DFT results

At the r2SCAN+D3(BJ) level, TaAgAl [I4mm] shows a density of electronic states g(E) within roughly 0.2 eV on either side of the Fermi level of 0.454 states/eV per atom, an average Fermi velocity of 4.398 10⁵ m/s, a polarization-averaged intraband plasma energy of 4.299 eV, an in-plane Drude plasma frequency of 4.534 eV, a Drude ħω_p (c-axis component) of 3.788 eV and a direction-averaged ρλ of 14.80 10⁻¹⁶ Ω m².
According to HISS, tetragonal Al$_{6}$IrRhTi [P4mm] has a density of electronic states g(E) within roughly 0.2 eV on either side of the Fermi level of 0.379 states/eV per atom.
According to OFR2, TaW2MoAs4 [Amm2] has a density of electronic states g(E) within roughly 0.2 eV on either side of the Fermi level of 0.408 states/eV per atom.
At the WC level, orthorhombic PtSc [Cmcm] shows a density of electronic states g(E) within roughly 0.2 eV on either side of the Fermi level of 0.752 states/eV per atom and an average Fermi velocity of 3.934 10⁵ m/s.
According to TM, Cu has a density of electronic states g(E) within roughly 0.2 eV on either side of the Fermi level of 0.298 states/eV per atom and an average Fermi velocity of 10.85 10⁵ m/s.
According to DFT (LDA), epsilon1-Cu$_{3}$Ge (under biaxial strain of +3% in the (010) plane, other dimensions fixed) has a density of electronic states g(E) within roughly 0.2 eV on either side of the Fermi level of 0.295 states/eV per atom.
According to MN15-L, NbPtAl2 [P4/mmm] (+0.75% uniaxial strain along [001]) has a density of electronic states g(E) within roughly 0.2 eV on either side of the Fermi level of 0.400 states/eV per atom and an average Fermi velocity of 4.885 10⁵ m/s.
According to DFT-HSE06, ScZr2Zn [I-4m2] has a density of electronic states g(E) within roughly 0.2 eV on either side of the Fermi level of 0.976 states/eV per atom and an average Fermi velocity of 2.977 10⁵ m/s.